Simulation summary

When gaseous OsO is calculated with ωB97M-V//PBE0-D3(BJ) (remark: spin-orbit coupling is treated only roughly; a ground state's spin is unsure), the energy of the broken-symmetry singlet relative to the quintet is 9.4 kJ/mol and the ΔE_T–Q (E_triplet − E_quintet) is 10.1 kJ mol⁻¹.